Computed values

HISS + one-dimensional multiphonon theory with HSE06 coupling gives a vacant carbon site (VC) in 3C-carborundum (net spin 1 μB at charge +1 and 0 μB at charge 0) (remark: a lower electronic state was found; such values missed their lab check badly, and real capture can be far faster) a direct multiphonon capture cross-section at 300 K (hole capture at charge 0) of 1.8e-20 cm².

r2SCAN+rVV10 predicts that a shorted metal-ferroelectric-metal structure of Pca2_1 Hf0.5Zr0.5O2(111) with Ru(0001) as top and bottom electrodes (6 cation planes thick, ordered alloy, hcp Ru strained to fit the film, abrupt single-domain model, polarization counted from cubic fluorite, with Ta in place of the metal of the electrode's first plane at its top interface, polarized toward the top interface) (remark: not checked against measurements; the film became distorted at an interface) has an out-of-plane polarization in the film's middle as a share of the bulk's of 81 %.

r2SCAN+rVV10 gives Si on Ge's site in free-standing monolayer GeSe (puckered) (remark: such values missed their lab check) a transition level above valence band (+1/0) of -0.19 eV, a transition level below conduction band (+1/0) of 1.80 eV and a transition level relative to the vacuum level (+1/0) of -5.18 eV.

r2SCAN on HSE06 geometries gives the lutetium–indium complex (LuHf–InHf) in monoclinic hafnium(IV) oxide (space group P21/c, #14) (charge -1, spin 1/2, about C1 symmetry, nucleus: O with 2 Hf at 2.01 to 2.03 Å and 1 Lu at 2.25 Å, 2.79 Å from the atom with the most spin) (remark: this charge is never the stable one; in a test radical the isotropic part was over 25% off the all-electron value) an isotropic ¹⁷O hyperfine coupling a of -5.79 MHz and an axial ¹⁷O hyperfine coupling b (A∥ = a + 2b) of -7.06 MHz.

LC-ωPBE-D3(BJ)/SMD//B3LYP-D4 with no outer waters gives the aqueous conversion of [Sn(SO4)(OH)(H2O)2]⁻ (distorted seesaw, singlet, ligand bound by 1 sulfuryl O) to [Sn(SO4)(OH)(H2O)]⁻ (trigonal pyramidal, singlet, ligand bound by 1 sulfuryl O) (balanced by liquid water; ligand, in any protonation state: sulfate) (remark: not checked against measurements) a standard Gibbs energy change at 25 °C of -13.1 kJ/mol.

r2SCAN ΔSCF gives a Hf atom (bonded to 5 O at 2.01 to 2.20 Å and 1 Ti at 3.43 Å; 2.5 Å from the defect's centre; 2.8 Å into the orthorhombic Hf0.5Zr0.5O2 from the electrode's outer plane that the polarization points away from) at an O vacancy (1.4 Å outside the electrode's outer plane that the polarization points away from) in a stack of TiN(111)/orthorhombic Hf0.5Zr0.5O2/TiN(111) stack (remark: atoms' shifts narrowly missed their lab check; one small model of the interface; the stack's own moments are left out; without the defect, a final state screened by an electron from the metal, up to 1 eV under the poorly screened one; a final state screened by an electron from the metal, up to 1 eV under the poorly screened one; the frozen core made Hf's shifts 21% too large in test molecules) a core-level Hf 4f binding-energy shift (relative to the same atom without the defect) of -0.33 eV.

r²SCAN gives a Zn atom (neighbours O at 1.99, 1.99, 2.01, 2.02 and 2.32 Å; nearest metal Zn at 3.02 Å; 2.21 Å from the defect) at interstitial H (charge +1; as a hydroxyl; nearest metals Zn at 2.2 Å, Ga at 2.5 Å, Zn at 2.5 Å, Zn at 2.9 Å and Ga at 3.0 Å) in amorphous GaZnO_x (Ga/Zn = 1/2) (remark: not checked against measurements; a learned potential made the glass; without the cell's charged background, about 0.2 eV higher per unit of positive charge; with the core hole its sign may differ) an initial-state Zn 1s binding-energy shift (relative to its element's mean in the defect-free film) of 0.04 eV and an initial-state Zn 1s binding-energy shift (relative to the same atom without the defect) of 0.60 eV.

r²SCAN predicts that the germanium–calcium complex (GeAl–CaAl) in alpha-aluminum(III) oxide (space group R-3c, #167) (in its lowest form at each charge) (remark: not checked against measurements) has a transition level above valence band (+1/0) of 0.11 eV, a pressure coefficient of the transition level's height above the valence band (+1/0) of -4 meV/GPa and a pressure coefficient of the transition level's depth below the conduction band (+1/0) of 54 meV/GPa.

RPBE gives Ir-site Cu at the commensurate IrAl(110)/TaN(0001) heterointerface, with TaN in the WC structure type and Ta-terminated (one solute atom per 1.14 nm², matched at 9:16 surface cells, rotated by 5.9°, TaN strained by -0.4% and -4.2%) (remark: the same calculation in r2SCAN missed its lab check; an idealized interface, with no sites tried inside the TaN; the conductor would break within itself first) a Rice-Wang change in the work of separation per solute atom (negative if embrittling) (solute on the IrAl fracture surface) of -0.54 eV.

transition-state theory on r2SCAN+rVV10 gives a single Si adatom supported on a WS2 monolayer sheet (remark: this method missed its lab check on barriers; a lower route may have been missed; assumes that the spin changes freely along the path) a rate per path of hopping in the easiest direction (25 °C) of 220000 s⁻¹, a rate per path of hopping in the easiest direction (100 °C) of 5e+06 s⁻¹, a rate per path of hopping in the easiest direction (250 °C) of 1.7e+08 s⁻¹ and a rate per path of hopping in the easiest direction (400 °C) of 1.2e+09 s⁻¹.

HISS predicts that Re on Al's site in wurtzite AlN (space group P63mc) (net spin 4 μB at charge 0 and 5 μB at charge -1, in a metastable form at charge 0) (remark: this method missed its lab check) has a transition level above valence band (0/-1) of 4.42 eV and a transition level below conduction band (0/-1) of 2.20 eV.

transition-state theory with Eckart tunneling on r2SCAN-D4//ωB97X-D3(BJ) gives the gas-phase formation of Rh(CH3CH2O)(CO)2 and CH3CHCH2 from Rh(CH2CHCH2)(CO)2 and CH3CH2OH by protonolysis (remark: the same calculation in ωB97M-V missed its lab check on rates) a log10 of the rate constant in cm³ molecule⁻¹ s⁻¹ (100 °C, high-pressure limit) of -19.3, a log10 of the rate constant in cm³ molecule⁻¹ s⁻¹ (200 °C, high-pressure limit) of -18.3, a log10 of the rate constant in cm³ molecule⁻¹ s⁻¹ (300 °C, high-pressure limit) of -17.7 and a log10 of the rate constant in cm³ molecule⁻¹ s⁻¹ (400 °C, high-pressure limit) of -17.3.